DFT results

At the r2SCAN with HSE06 band edges level, a LaZn5 contact to GaN(000-1) (remark: this method failed its lab check) shows an electron Schottky barrier of 1.04 eV and a hole Schottky barrier of 2.11 eV.
According to r2SCAN+rVV10, trigonal BaMg2As2(0001) on top of orthorhombic CdP2(100) has a work of interfacial separation of 0.83 J/m2, a shortest interatomic distance across the interface of 2.50 Å and an interfacial dipole shift of -0.77 eV.
At the HSE06 + spin-orbit coupling level, GaSb/In0.0625Al0.9375As0.75Sb0.25 on InAs0.625P0.375(001) shows a conduction band offset of In0.0625Al0.9375As0.75Sb0.25 with respect to GaSb of -0.089 eV, a valence band offset of GaSb with respect to In0.0625Al0.9375As0.75Sb0.25 of 0.794 eV, a calculated energy gap of GaSb of 0.670 eV and a calculated energy gap of In0.0625Al0.9375As0.75Sb0.25 of 1.374 eV.
According to r2SCAN+rVV10 with HSE06 band edges, cubic LaPt2(111) on top of trigonal BaMg2Bi2(0001) (remark: this method failed a lab check: a barrier's change between two metals on one substrate) has an electron Schottky barrier of 0.55 eV.